Computed values

rev-vdW-DF2//r²SCAN+rVV10 gives the reaction Zn* + F* + SiBr4(g) → ZnBr* + SiFBr3(g) at a top Zn atom (originally bonded to 5 F) on ZnF2(110) surface (surface area of 1.65 nm² per cell) (remark: not checked against measurements) a reaction energy of the ligand's uptake of -0.92 eV.
r²SCAN+rVV10 gives Mo(CO)6 adsorbed on a full inhibitor layer of HCOOH (bound by HCOOH + OH* → CHO2* + H2O; 4.1 per nm²) on amorphous SiO2 with 4.1 OH per nm² (1.45 nm² cell) (remark: one patch of a glass that a learned potential made; the slab has a lower form) a shortest distance from the molecule's O to an inhibitor's H of 2.59 Å, a height of the precursor's Mo above the undisturbed layer's top heavy atom of 1.2 Å and a net Bader charge of the adsorbed molecule of 0.00 e.